Computed values

[ωB97M-V/SMD//B3LYP-D4 with no outer waters] [Hg(C2H3O2)2(H2O)2] in water, distorted seesaw, singlet, ligand bound by 2 carboxyl O; ligand, in any protonation state: acetate: WBI_min(Hg–O_carboxyl) = 0.34, highest WBI among the bonds from Hg to the ligand's carboxyl O atoms = 0.35, Hg–OH₂ bond order (Wiberg) = 0.04